Neutral Pd on the Ni site (Pd$_\text{Ni}$) (site 5 of 5) in PtPd$_2$Ni$_5$ (No. 25) (32-atom supercell) was studied in PBEsol, where its density of electronic states g(E) within roughly 0.4 eV on either side of the Fermi level equals 1.477 states/eV per atom, its spin polarization ratio near the Fermi energy equals -51.57 %, its net spin magnetisation per cell equals 17.54 μ_B and its largest single-site spin moment (m$_{max}$) equals 0.771 μ_B.

The (11-20) surface of Pt2PdGe4 (R-3m) (9.9 Å film) was studied in r2SCAN+SOC, where its WF equals 4.76 eV.

Within PBEsol, the (001) surface of PtCu$_6$ (No. 139) (11.4 Å thick) is found to have a surface energy per unit area of 1.84 J m-2.

The (110) surface of CoPt$_2$Ge$_4$ (No. 12) (9.5 Å thick) was studied in HSE12, where its density of electronic states g(E) within roughly 0.2 eV on either side of the Fermi level equals 0.203 states/eV per atom.

Within PET-OMat-S (machine-learned potential), SrFe2O6 (P-31m) is found to have a C44 of 41.86 GPa, a maximum zone-centre phonon frequency ω$_{max}$ of the modelled cell of 604.4 cm⁻¹, a Poisson's ratio (Voigt–Reuss–Hill average) of 0.286, an aggregate compressional wave velocity V$_P$ of 6.115 km s⁻¹, an aggregate shear-wave velocity V$_S$ of 3.350 km s⁻¹ and a Debye temperature from elastic constants of 472.8 K.

Within v2-sregTM, the (101) surface of CrRu$_5$Al$_4$ (No. 123) (11.6 Å thick) is found to have a WF of 4.07 eV.

Within r2SCAN, NaCu$_3$ZrSe$_2$S$_2$ (No. 35) is found to have an electron band mass of 0.34 m0.

A substitutional Cu impurity at the Nb site (Cu$_\text{Nb}$) in C15 NbCr$_2$ (substituted fraction x = 1/8) was studied in PBEsol, where its substitutional energy equals 1.16 eV.

Within r2SCAN, a substitutional Au impurity at the Zn site (Au$_\text{Zn}$) in Ba$_2$ZnO$_3$ (No. 15) (substituted fraction x = 1/4) is found to have a unit cell dimension a of 5.849 Å, a b-axis lattice constant of 11.51 Å, a lattice parameter c of 12.70 Å, an average distance from the impurity site to the 4 nearest atoms of 2.230 Å and a relative change in volume per atom of 1.835 %.

Within r2SCAN, the (110) surface of BiGaSe$_3$ (No. 11) (13.9 Å thick) is found to have an electron affinity of 4.64 eV.

Within PBEsol, a substitutional Co impurity at the Pd site (Co$_\text{Pd}$) in BaPdAgSn$_2$ (No. 67) (substituted fraction x = 1/6) is found to have a density of electronic states g(E) within roughly 0.4 eV on either side of the Fermi level of 0.546 states/eV per atom.

Within PBEsol, a neutral vacancy on the Cr sublattice (V$_\text{Cr}$) (3-fold site) in Cr$_5$B$_2$Ge (No. 140) (32-atom supercell) is found to have a density of electronic states g(E) within roughly 0.4 eV on either side of the Fermi level of 0.921 states/eV per atom.